First-principles data

WTaSeTe3 (Pm)
functional: PBEsol
Se–neighbour distance averaged over the 3 closest atoms: 2.634 Å

In8S5Se (P2/m)
functional: LDA
Se–neighbour distance averaged over the 3 closest atoms: 2.698 Å
S–neighbour distance averaged over the 3 closest atoms: 2.584 Å

PbCd5Se3S2Te (Cm)
functional: PBEsol
Se–neighbour distance averaged over the 3 closest atoms: 2.676 Å
S–neighbour distance averaged over the 3 closest atoms: 2.545 Å

TaNbW2Se6S2 (Pm)
functional: r2SCAN+D3(BJ)
Se–neighbour distance averaged over the 3 closest atoms: 2.563 Å
S–neighbour distance averaged over the 3 closest atoms: 2.432 Å

As4S5Se (Cm)
functional: PBE+D3(BJ)
Se–neighbour distance averaged over the 3 closest atoms: 2.585 Å
S–neighbour distance averaged over the 3 closest atoms: 2.513 Å

SnMoSe2S2 (Pm)
functional: PBE+D3(BJ)
Se–neighbour distance averaged over the 3 closest atoms: 2.629 Å
S–neighbour distance averaged over the 3 closest atoms: 2.510 Å

Bi3S2SbSe4 (Cm)
functional: r2SCAN+D3(BJ)
Se–neighbour distance averaged over the 3 closest atoms: 2.874 Å

Hf2S4Se2Zr (C2/m)
functional: PBE+D3(BJ)
Se–neighbour distance averaged over the 3 closest atoms: 2.674 Å

Pd2SeS3 (Pc)
functional: PBEsol
Se–neighbour distance averaged over the 3 closest atoms: 2.364 Å

NbSSe7W3 (Pm)
functional: r2SCAN+D3(BJ)
Se–neighbour distance averaged over the 3 closest atoms: 2.570 Å
S–neighbour distance averaged over the 3 closest atoms: 2.506 Å

LiPSe3TeZn (P1)
functional: PBEsol
Se–neighbour distance averaged over the 3 closest atoms: 2.407 Å

S5SeSn4Te2 (Cm)
functional: PBE
Se–neighbour distance averaged over the 3 closest atoms: 2.765 Å
Te–neighbour distance averaged over the 3 closest atoms: 3.007 Å

Nb2S5Se2TeW2 (Pm)
functional: r2SCAN+D3(BJ)
Se–neighbour distance averaged over the 3 closest atoms: 2.561 Å
Te–neighbour distance averaged over the 3 closest atoms: 2.838 Å

BiSSb3Se5 (Pm)
functional: rev-vdW-DF2
Se–neighbour distance averaged over the 3 closest atoms: 2.900 Å
S–neighbour distance averaged over the 3 closest atoms: 2.701 Å

S2SeSn4Te5 (Pm)
functional: PBE+D3(BJ)
Se–neighbour distance averaged over the 3 closest atoms: 2.800 Å
Te–neighbour distance averaged over the 3 closest atoms: 2.974 Å

MoS4Se4W3 (Pm)
functional: r2SCAN+D3(BJ)
Se–neighbour distance averaged over the 3 closest atoms: 2.523 Å

Nb2S5SeTe2W2 (Pm)
functional: r2SCAN+D3(BJ)
Se–neighbour distance averaged over the 3 closest atoms: 2.590 Å
Te–neighbour distance averaged over the 3 closest atoms: 2.775 Å

S5Se3Sn4 (Cm)
functional: PBEsol
Se–neighbour distance averaged over the 3 closest atoms: 2.699 Å

In4Se3S (Pm)
functional: PBE+D3(BJ)
Se–neighbour distance averaged over the 3 closest atoms: 2.654 Å

Mo3SSe5 (Cm)
functional: PBE+D3(BJ)
Se–neighbour distance averaged over the 3 closest atoms: 2.528 Å
S–neighbour distance averaged over the 3 closest atoms: 2.398 Å

Ge4SSeTe2 (Pm)
functional: rVV10
Se–neighbour distance averaged over the 3 closest atoms: 2.639 Å
Te–neighbour distance averaged over the 3 closest atoms: 2.819 Å